{"compound": "molybdenum disilicide", "space_group": "I4/mmm", "system": "free-standing (110) slab, 1.13 nm thick,, 5 atomic layers thick, top surface covered by an ordered chlorine overlayer at 5.6 atoms nm⁻²", "method": "r2SCAN", "adsorbate height h_Cl measured from the film's topmost atom [Å]": 2.38, "closest contact distance from adsorbed chlorine to any molybdenum atom [Å]": 2.38}